{"compound": "barium-doped tetragonal HfO2 (space group P42/nmc) with Ba on 6.25% of its cation sites and compensating vacancies on 3.12% of its O sites", "system": "coherent with the (111) plane of the polar phase at 0% biaxial strain, in its own most stable orientation, one SQS supercell (Hf30Ba2O62)", "method": "r²SCAN+rVV10", "remark": "the tetragonal cell is distorted, and is tetragonal only on average", "effective coordination number of Ba": 7.4, "mean bond length of Ba [Å]": 2.613, "effective coordination number of Hf": 6.6, "mean bond length of Hf [Å]": 2.135, "effective coordination number of O": 3.3, "mean bond length of O [Å]": 2.140}
{"compound": "Ba:Hf0.75Zr0.25O2 in the non-polar Pbcn phase, with Ba on 3.12% of cation sites and compensating V_O on 1.56% of O sites", "system": "fully relaxed Hf23Zr8BaO63 supercell, one special quasi-random structure", "method": "r²SCAN+rVV10", "effective coordination number of Ba": 6.2, "mean bond length of Ba [Å]": 2.596, "effective coordination number of Hf": 5.8, "mean bond length of Hf [Å]": 2.079, "effective coordination number of Zr": 5.6, "mean bond length of Zr [Å]": 2.091}